InMoN₂ [C2/m, No. 12] was studied in r²SCAN+rVV10, where its net magnetic moment equals 0.00 μB per atom.
HgInSb₂ [R3̄m, No. 166] was studied in r²SCAN+rVV10, where its net magnetic moment equals 0.00 μB per atom.
Within r²SCAN, Dy₂Mo₃Si₄ [P2₁/c, No. 14] (remark: 4f moments left out) is found to have a net magnetic moment of 0.00 μB per atom.
Within r²SCAN, MgMnSn [P4/nmm, No. 129] is found to have a net magnetic moment of 0.00 μB per atom.
Co₃Ni₅Sc₂ [P3m1, No. 156] was studied in r²SCAN (remark: the magnetic order is undecided), where its net magnetic moment equals 0.61 μB per atom.
Fe6NiRh4Ga [P2/m] was studied in r²SCAN, where its net magnetic moment equals 1.89 μB per atom.
Within HSE06, CdCuO₂ [P2/c, No. 13] (remark: the magnetic order is undecided) is found to have a net magnetic moment of 0.00 μB per atom.
Ba3Zn3Bi4 [Pnna] was studied in r²SCAN, where its net magnetic moment equals 0.00 μB per atom.